Simulation summary

Compound & Symmetry & System & Method & Remark & Lowest optical phonon frequency at Γ (imaginary shown as negative) [cm^-1] \\
\hline
rhombohedral zinc silicon nitride (ZnSiN$_{2}$) & No. 160 & - & LDA & - & 167.9 \\
trigonal Al$_{2}$Ni & No. 164 & - & LDA & - & 178.0 \\
CuPt-ordered Ga2PAs & R3m & - & RPBE & - & 69.37 \\
Ga4SbAs3 & P-43m & - & BLYP & doubtful & 70.80 \\
rhombohedral LiSbS$_{2}$ & No. 166 & - & PBE+D3 & - & 32.73 \\
1T-niobium ditelluride & No. 164 & - & PBE+D3(BJ) & - & 112.5 \\
hexagonal boron nitride (BN) & No. 187 & uniaxially strained by +3% along [11$\bar{2}$0] & rev-vdW-DF2 & - & 48.91 \\
trigonal BGaAlSb$_{3}$ & No. 156 & - & PET-MAD-S 1.6 (machine-learned potential) & - & 48.43 \\
B4N3P & P-43m & - & optB88-vdW & - & 489.5 \\
rhombohedral TaScC$_{2}$ & No. 166 & - & GGA-PBE & - & 179.6 \\
hexagonal Ir$_{2}$Pd$_{2}$GeSi & No. 187 & - & PET-OMat-S (machine-learned potential) & - & -95.34 \\
monoclinic ordered HgSe$_{0.75}$Te$_{0.25}$ & No. 8 & - & PET-MAD-S 1.6 (machine-learned potential) & - & 10.98 \\
tetragonal Al$_{2}$YLaO$_{6}$ & No. 123 & uniaxially strained by -1.6% along [001] & SevenNet-l3i5 (machine-learned potential) & - & -152.3 \\
tetragonal AlIn$_{2}$As$_{3}$ & No. 119 & - & GGA-PBE & - & 51.07 \\
tetragonal ordered Sn$_{0.5}$Si$_{0.5}$C & No. 115 & biaxial ε$_{∥}$ = -3%, (110) plane & GGA-PBEsol & - & 233.5 \\
CdZnTe2 & P3m1 & - & r²SCAN & - & 34.37 \\
trigonal EuGeN$_{2}$ & No. 156 & - & SevenNet-l3i5 (machine-learned potential) & doubtful: it relaxed to a cell whose proportions differ from the given one's by over 8% & 80.56 \\
B1 silver(I) chloride & - & (111) biaxial strain, ε$_{∥}$ = +2.4%, ε$_{⊥}$ = 0 & GGA-PBE & - & 65.39 \\
rhombohedral FeCrO$_{3}$ & No. 155 & - & rigid-ion Morse (force field) & - & 222.6 \\
tetragonal HgMg$_{2}$SeTe$_{2}$ & No. 119 & biaxial ε$_{∥}$ = +1.2%, (001) plane & PET-MAD-S 1.6 (machine-learned potential) & - & 30.03 \\
GaBAs2 & R3m & - & PET-MAD-S 1.6 (machine-learned potential) & - & 92.43 \\
cubic YCaBaPO$_{6}$ & No. 216 & - & MACE-MPA-0 (machine-learned potential) & - & -39.91 \\
tetragonal CdCoPb$_{2}$O$_{4}$ & No. 123 & - & MACE-MPA-0 (machine-learned potential) & - & -100.2 \\
omega-phase titanium & - & - & GFN1-xTB (tight binding) & - & -48.76 \\